- aqueous conversion of [Ru(NH2OH)(H2O)5]³⁺ (octahedral, doublet, ligand bound by 1 amine N, protonated at O on N) to [Ru(NH2OH)(H2O)5]³⁺ (octahedral, doublet, ligand bound by 1 O on N, protonated at amine N), ligand, in any protonation state: hydroxylamine: r2SCAN-D4/SMD//B3LYP-D4 with no outer waters (remark: not checked against measurements) ΔG° at 25 °C -4.8 kJ/mol